PBEsol on HSE06 geometries run on HfO2 in Pca21, Al on Hf's site next to F on O's site, charge +1, spin 1/2, on the O site with 3 Hf at a mean 2.10 Å, about C1 symmetry, nucleus: Hf with 7 O at 2.08 to 2.24 Å, 3.6 Å from the atom with the most spin (remark: a lower, rearranged state exists; the electron may be partly the host's own; the isotropic part lacks core polarization) finished: isotropic ¹⁷⁷Hf hyperfine coupling a = -10.3 MHz, axial ¹⁷⁷Hf hyperfine coupling b (A∥ = a + 2b) = 0.24 MHz